{"compound": "Ba4CaMo3O12", "space_group": "Immm", "method": "r2SCAN+U", "modulus of rigidity [GPa]": 86.3, "Young modulus [GPa]": 216, "Poisson coefficient": 0.25, "calculated density [g/cm3]": 6.26, "modulus of hydrostatic compression [GPa]": 145, "universal anisotropy factor AU": 0.12}
{"compound": "HfZr2Au", "space_group": "P4/mmm", "method": "r2SCAN meta-GGA", "modulus of rigidity [GPa]": 51.6, "Young modulus [GPa]": 135, "Poisson coefficient": 0.31, "calculated density [g/cm3]": 10.9, "modulus of hydrostatic compression [GPa]": 119, "universal anisotropy factor AU": 0.90}
{"compound": "Hf2TaC3", "space_group": "Pnma", "method": "r2SCAN meta-GGA", "modulus of rigidity [GPa]": 218, "Young modulus [GPa]": 519, "Poisson coefficient": 0.19, "calculated density [g/cm3]": 13.3, "modulus of hydrostatic compression [GPa]": 278, "universal anisotropy factor AU": 0.03}
{"compound": "GdAl₂₂O₃₄", "space_group": "P-1", "method": "r2SCAN meta-GGA", "modulus of rigidity [GPa]": 74.0, "Young modulus [GPa]": 193, "Poisson coefficient": 0.31, "calculated density [g/cm3]": 3.53, "modulus of hydrostatic compression [GPa]": 162, "universal anisotropy factor AU": 2.1}